Simulation summary

formula  system  functional  remark  result
a bilayer of SnSSe (Se-Sn-S from the bottom) on PtSe2 with its upper layer shifted 1/6 of the cell's long diagonal from AbC CaB stacking  sites lettered from the bottom, anions in capitals, strained to a common lattice, AbC AbC is at 1/3  r2SCAN+rVV10  not checked against measurements  relative energy with respect to AbC AbC stacking 53.20 meV per unit cell; interlayer separation measured between the facing planes of atoms 3.523 Å; electrostatic potential step Δφ across the slab (vacuum above minus below) -223.3 mV
a bilayer of SnSSe (Se-Sn-S from the bottom) on SnSe2 in AbC CaB stacking  sites lettered from the bottom, anions in capitals, strained to a common lattice  optB86b-vdW  not checked against measurements; sensitive to the choice of valence shells  relative energy with respect to AbC AbC stacking 93.52 meV per unit cell; interlayer separation measured between the facing planes of atoms 3.744 Å
parallel heterobilayer of CdCl₂ on HfSe₂ with AbC BcA stacking  stacking order: bottom → top, anions: uppercase, in-plane lattices: strained to match  optB86b-vdW  not checked against measurements; sensitive to the choice of valence shells  relative energy with respect to AbC AbC stacking 9.74 meV per unit cell; interlayer separation measured between the facing planes of atoms 3.116 Å
CdCl₂ on ZrSe₂, parallel, AbC CaB stacking  stacking order: bottom → top, anions: uppercase, in-plane lattices: strained to match  LDA  not checked against measurements  relative energy with respect to AbC AbC stacking 57.47 meV per unit cell; interlayer separation measured between the facing planes of atoms 3.547 Å; electrostatic potential step Δφ across the slab (vacuum above minus below) 114.3 mV
ZrSSe (Se-Zr-S from the bottom) on ZrSe₂ bilayer midway between AbC AbC and AbC BcA stacking  stacking order: bottom → top, anions: uppercase, in-plane lattices: strained to match  HSE06-D3(BJ) on r2SCAN+rVV10 geometries  not checked against measurements; sensitive to the layer spacing, which this method didn't relax  relative energy with respect to AbC AbC stacking 46.69 meV per unit cell
a bilayer of PtSSe (S-Pt-Se from the bottom) in AbC CaB stacking  sites lettered from the bottom, anions in capitals  optB86b-vdW  not checked against measurements; sensitive to the choice of valence shells  relative energy with respect to AbC AbC stacking 132.80 meV per unit cell; interlayer separation measured between the facing planes of atoms 3.641 Å
heterobilayer of HfSSe atop HfS₂ obtained from AbC CaB stacking by shifting the upper layer 1/6 of the cell's long diagonal, S-Hf-Se from the bottom  bottom-up stacking notation with anions in capitals, lattice-matched by strain, the AbC AbC registry lies at 1/3  r2SCAN+rVV10  not checked against measurements  relative energy with respect to AbC AbC stacking 46.83 meV per unit cell; interlayer separation measured between the facing planes of atoms 3.357 Å; electrostatic potential step Δφ across the slab (vacuum above minus below) -34.7 mV
a parallel bilayer of CdI2-type ZnCl2 on PtS2 midway between AbC AbC and AbC BcA stacking  sites lettered from the bottom, anions in capitals, strained to a common lattice  LDA  not checked against measurements  relative energy with respect to AbC AbC stacking 12.32 meV per unit cell; interlayer separation measured between the facing planes of atoms 3.057 Å; electrostatic potential step Δφ across the slab (vacuum above minus below) 177.8 mV
PtSSe (S-Pt-Se from the bottom) on HfS₂ bilayer midway between AbC AbC and AbC BcA stacking  stacking order: bottom → top, anions: uppercase, in-plane lattices: strained to match  r2SCAN+rVV10  not checked against measurements  relative energy with respect to AbC AbC stacking 27.05 meV per unit cell; interlayer separation measured between the facing planes of atoms 3.115 Å; electrostatic potential step Δφ across the slab (vacuum above minus below) 679.1 mV
a parallel bilayer of CdI2-type PbBr2 midway between AbC AbC and AbC BcA stacking  sites lettered from the bottom, anions in capitals  HSE06-D3(BJ) on r2SCAN+rVV10 geometries  not checked against measurements; sensitive to the layer spacing, which this method didn't relax  relative energy with respect to AbC AbC stacking 27.01 meV per unit cell
parallel bilayer of MgI2 in AbC CaB stacking  bottom-up stacking notation, uppercase anions  optB86b-vdW  not checked against measurements; sensitive to the choice of valence shells  relative energy with respect to AbC AbC stacking 72.32 meV per unit cell; interlayer separation measured between the facing planes of atoms 4.157 Å